We ran r²SCAN on r²SCAN+rVV10 geometries on a surface Hf atom (bonded to 6 O, and to Br of the adsorbate; 1.6 Å below the adsorbate-free surface's top heavy atom; one of 3 alike) beside reacted SiBr4 (split into Br3Si (on Hf and O) and Br (on Hf)) on hydroxylated monoclinic HfO2(-111), with 2.3 terminal OH and 2.3 bridging OH per nm² (coverage 0.76 per nm²) (remark: other products may be lower) and found that its Bader charge of Hf (ground state) is 2.62 e, its Bader charge of Hf (with the core hole, counting its charge) is 2.74 e and its range of the initial-state Hf 4f7/2 shifts over the like atoms (highest less lowest) is 0.21 eV.